crystal	space group	method	p-type carrier mobility at 600 K computed with AMSET [cm2/V·s]	(S²σ)_max for hole doping (AMSET, T = 600 K) [μW/(cm K²)]	Seebeck coefficient calculated with AMSET at 600 K and a hole concentration of 10¹⁹ cm⁻³ [μV/K]	p-type zT_max at 600 K for an assumed κ_lat	AMSET-calculated p-type mobility at 600 K along the axis with the second-highest mobility [cm2/V·s]	polar optical phonon scattering rate of holes in the pure crystal at 600 K [per ps]
CuMg2GaTe4	No. 121	AMSET without the carriers' screening of phonons (r2SCAN's bands fitted to HSE06's, with spin-orbit coupling)	27	14.4	401	0.60	27	84.8
AgCuAl2S4	No. 121	AMSET without the carriers' screening of phonons (r2SCAN's bands fitted to HSE06's, with spin-orbit coupling)	7	9.1	495	0.42	6	155.7